Compound, System, Theory, Remark, "Infrared intensity gained (per cell, as that of one line of the same height) [km/mol]"
H/Ge(100)-(2×1) at 1 ML coverage (one H on each dimerized Ge), "gain peak (mostly the antisymmetric C-H stretch of CH3 bonded to C) in the infrared difference spectrum (after less before, reacting groups only, field normal to the surface, 20 cm-1 line width) of the step Ge-H* + Hf(NEtMe)4 → Ge-Hf(NEtMe)3* + HNEtMe, simulation cell of 1.3 nm²", r2SCAN+rVV10, not checked against measurements; the product may have lower forms, 20